Calculated properties

B₃Mo₃Rh [Cmcm] / DFT (r2SCAN) / Fermi-level DOS projected onto Mo 4d orbitals (per eV per Mo atom): 0.75 / Fermi-level DOS projected onto Rh 4d orbitals (per eV per Rh atom): 0.61 / Fermi-level DOS projected onto B 2p orbitals (per eV per B atom): 0.091
ScRhPdZn [F-43m] / DFT (r2SCAN) / Fermi-level DOS projected onto Sc 3d orbitals (per eV per Sc atom): 0.45 / Fermi-level DOS projected onto Rh 4d orbitals (per eV per Rh atom): 0.32 / Fermi-level DOS projected onto Pd 4d orbitals (per eV per Pd atom): 0.24 / Fermi-level DOS projected onto Zn 3d orbitals (per eV per Zn atom): 0.007
Au₄LaSb [F-43m] / DFT (r2SCAN) / Fermi-level DOS projected onto La 5d orbitals (per eV per La atom): 0.26 / Fermi-level DOS projected onto La 4f orbitals (per eV per La atom): 0.035 / Fermi-level DOS projected onto Au 5d orbitals (per eV per Au atom): 0.024 / Fermi-level DOS projected onto Sb 5s orbitals (per eV per Sb atom): 0.013 / Fermi-level DOS projected onto Sb 5p orbitals (per eV per Sb atom): 0.26
BiGaLa₄O [Cmcm] / r²SCAN+rVV10 / Fermi-level DOS projected onto O 2p orbitals (per eV per O atom): 0.052